V₄CrNaO₁₂ (space group P1̄) was studied in r²SCAN+U, where its crystallographic density D_x equals 3.86 g/cm3 and its energy above the convex hull of competing phases equals 23 meV/atom.
Within r²SCAN+D3, OsBr₃ (space group P6₃/mcm) is found to have a crystallographic density D_x of 6.71 g/cm3, an energy above the convex hull of competing phases of 58 meV/atom and a N(E_F) of 0.65 per eV per atom.
TcWTaC₂N (space group Amm2) was studied in r²SCAN, where its crystallographic density D_x equals 13.43 g/cm3, its energy above the convex hull of competing phases equals 71 meV/atom, its energy of cohesion equals 7.50 eV/atom and its N(E_F) equals 0.27 per eV per atom.
TiMg₁₁GdSi₁₁O₃₆ (space group Pm) was studied in r²SCAN, where its crystallographic density D_x equals 4.44 g/cm3, its energy above the convex hull of competing phases equals 266 meV/atom and its energy of cohesion equals 5.86 eV/atom.
Ca4Ir2Si (space group P4/mmm) was studied in r²SCAN, where its crystallographic density D_x equals 5.73 g/cm3, its energy of cohesion equals 4.18 eV/atom and its N(E_F) equals 0.29 per eV per atom.
BaCu2SnSeS3 (space group Ama2) was studied in r²SCAN, where its crystallographic density D_x equals 4.75 g/cm3 and its energy of cohesion equals 4.00 eV/atom.
CuSbTe (space group Cm) was studied in r²SCAN, where its crystallographic density D_x equals 6.10 g/cm3, its energy above the convex hull of competing phases equals 112 meV/atom, its energy of cohesion equals 2.87 eV/atom and its N(E_F) equals 0.55 per eV per atom.
CrBa₄GeS₈ (space group Pmc2₁) was studied in r²SCAN, where its crystallographic density D_x equals 4.07 g/cm3, its energy above the convex hull of competing phases equals 24 meV/atom and its energy of cohesion equals 4.53 eV/atom.
Within r²SCAN, Zr3In (space group Pm-3n) is found to have a crystallographic density D_x of 7.18 g/cm3, an energy above the convex hull of competing phases of 15 meV/atom, an energy of cohesion of 5.15 eV/atom and a N(E_F) of 1.06 per eV per atom.
Within r²SCAN, Cr₃FeN₄ (space group P4/mmm) is found to have a crystallographic density D_x of 6.18 g/cm3, an energy above the convex hull of competing phases of 54 meV/atom and an energy of cohesion of 4.92 eV/atom.
Within r²SCAN, Hg2Zr12N11 (space group P-3m1) is found to have a crystallographic density D_x of 8.27 g/cm3, an energy above the convex hull of competing phases of 19 meV/atom, an energy of cohesion of 6.60 eV/atom and a N(E_F) of 0.33 per eV per atom.
In₄CdHgSe₈ (space group F4̄3m) was studied in r²SCAN+rVV10, where its crystallographic density D_x equals 6.30 g/cm3, its energy above the convex hull of competing phases equals 5 meV/atom and its energy of cohesion equals 3.09 eV/atom.
Ti2Ru4SnGe (space group P4/mmm) was studied in r²SCAN, where its crystallographic density D_x equals 9.88 g/cm3, its energy above the convex hull of competing phases equals 15 meV/atom and its energy of cohesion equals 5.90 eV/atom.
CaLaInSnO6 (space group Pc) was studied in r²SCAN, where its crystallographic density D_x equals 6.36 g/cm3, its energy above the convex hull of competing phases equals 16 meV/atom and its energy of cohesion equals 5.52 eV/atom.
Within r²SCAN, Ti₂Pt₂Ag₂O₉ (space group P3̄c1) is found to have a crystallographic density D_x of 7.73 g/cm3, an energy above the convex hull of competing phases of 60 meV/atom and an energy of cohesion of 5.02 eV/atom.
Measurements on Zr3N4 (cubic (c-Zr3N4), I-43d) find a density of 7.15 g/cm³. Within GGA-PBEsol, Zr₃N₄ (space group R3̄m) is found to have a crystallographic density D_x of 5.74 g/cm3 and an energy above the convex hull of competing phases of 104 meV/atom.
Co3Ni2Ge3B (space group P63/mcm) was studied in r²SCAN, where its crystallographic density D_x equals 8.60 g/cm3, its energy above the convex hull of competing phases equals 155 meV/atom, its energy of cohesion equals 4.64 eV/atom and its N(E_F) equals 0.26 per eV per atom.
Within r²SCAN, Ga₁₅V₄₈BC₁₅O (space group P1) is found to have a crystallographic density D_x of 6.48 g/cm3, an energy above the convex hull of competing phases of 35 meV/atom, an energy of cohesion of 5.39 eV/atom and a N(E_F) of 0.53 per eV per atom.
Experiment gives ReCuO4 (phase not stated) a density of 5.7 g/cm³. ReCuO₄ (space group P3₁21) was studied in r²SCAN, where its crystallographic density D_x equals 5.19 g/cm3, its energy above the convex hull of competing phases equals 23 meV/atom and its energy of cohesion equals 5.21 eV/atom.
In experiments on Ag (Fm-3m), the density is 10.49 g/cm³ (at STP) and the cohesive energy is 3 eV per atom (heat of atomization). Within r²SCAN+rVV10, hcp Ag (space group P6₃/mmc) is found to have a crystallographic density D_x of 10.56 g/cm3, an energy above the convex hull of competing phases of 5 meV/atom, an energy of cohesion of 3.16 eV/atom and a N(E_F) of 0.27 per eV per atom.
Ag₂Nd₂Ba₃O₅Te₂ (space group Cmc2₁) was studied in r²SCAN, where its crystallographic density D_x equals 6.55 g/cm3 and its energy above the convex hull of competing phases equals 48 meV/atom.
ScTa3C4 (space group R-3m) was studied in GGA-PBEsol, where its crystallographic density D_x equals 11.80 g/cm3, its energy above the convex hull of competing phases equals 34 meV/atom and its N(E_F) equals 0.25 per eV per atom.
Within r²SCAN, TbCeSe₃ (space group R3c) is found to have a crystallographic density D_x of 5.79 g/cm3.
LuHf₂CN₅ (space group C2/m) was studied in r²SCAN, where its crystallographic density D_x equals 7.38 g/cm3, its energy above the convex hull of competing phases equals 161 meV/atom and its energy of cohesion equals 6.74 eV/atom.